W2RuSe4(001) slab [P-1, triclinic], 13.4 Å film
functional: r2SCAN
electron affinity: 4.67 eV